Calculated properties

AsGeK (P6₃mc, #186) by r2SCAN+rVV10 -> net moment 0.00 μB/atom
MoB₂ (molybdenum diboride) (P6₃/mmc, #194) by r2SCAN -> net moment 0.00 μB/atom
Al₄O₉Rh₂ (P3̄c1, #165) by HSE06 -> net moment 0.00 μB/atom
Ba₂GaPSe₂ (Pnma, #62) by r2SCAN -> net moment 0.00 μB/atom
Br₃NbSe (P2/c, #13) by r2SCAN+rVV10 -> net moment 0.00 μB/atom
AsSbSeTe₂ (P3m1, #156) by r2SCAN+rVV10 -> net moment 0.00 μB/atom
Lu2MgAu2Se5 (P3m1) by HSEsol -> net moment 0.00 μB/atom
C₇Ti₃W₄ (R3̄m, #166) by r2SCAN -> net moment 0.00 μB/atom
CuLi₂Sb (F4̄3m, #216) by PBEsol -> net moment 0.00 μB/atom
ScBe2C2 (P-3m1) by r2SCAN -> net moment 0.00 μB/atom
ordered SnTe₀.₇₅Se₀.₂₅ (Pm, #6) by r2SCAN+rVV10 -> net moment 0.00 μB/atom
Ba₃C₃N₁₀O₆Si₆ (P3, #143) by PBE0 -> net moment 0.00 μB/atom
CdGa₂P₄Sn (I4̄2m, #121) by r2SCAN+rVV10 -> net moment 0.00 μB/atom
GeO₆Sr₂Ti (Fm3̄m, #225) by PBE0 -> net moment 0.00 μB/atom
Tl4Cu6O5 (P31c) by r2SCAN+U -> net moment 0.00 μB/atom
DyNiAl2 (Cmcm) by r2SCAN+rVV10 (remark: 4f moments left out) -> net moment 0.00 μB/atom
Mg₂O₈W₃ (P6₃mc, #186) by HSE06 -> net moment 0.00 μB/atom
ClNa₄O₁₂V₃Zn₃ (R3c, #161) by r2SCAN -> net moment 0.00 μB/atom
chalcopyrite zinc tin nitride (I4̄2d, #122) by r2SCAN -> net moment 0.00 μB/atom
Be₂O₈Ti₃ (C2/m, #12) by r2SCANh -> net moment 0.00 μB/atom
ordered Cd₀.₈Zn₀.₂Te (R3m, #160) by HSE06+D3 -> net moment 0.00 μB/atom
BaKSb (P6₃/mmc, #194) by r2SCAN+rVV10 -> net moment 0.00 μB/atom
Ni2AlO4 (Fd-3m) by r2SCAN (remark: the magnetic order is undecided) -> net moment 0.43 μB/atom
PoSn (P6₃/mmc, #194) by r2SCAN+rVV10 -> net moment 0.00 μB/atom